Computed values

We ran r2SCAN+rVV10 on C12H20N10O6Zn (space group P-1) and found that its nitrogen 2p occupation number per atom is 3.4, its N 2p-band center vs. VBM (occupied states) is -3.59 eV, its hydrogen 1s occupation number per atom is 0.5 and its H 1s-band center vs. VBM (occupied states) is -5.94 eV.

We ran r2SCAN+rVV10 on C6H15Cl2N (space group P-1) and found that its carbon 2p occupation number per atom is 3.0, its C 2p-band center vs. VBM (occupied states) is -4.62 eV, its hydrogen 1s occupation number per atom is 0.7, its H 1s-band center vs. VBM (occupied states) is -4.94 eV, its nitrogen 2p occupation number per atom is 3.3 and its N 2p-band center vs. VBM (occupied states) is -6.81 eV.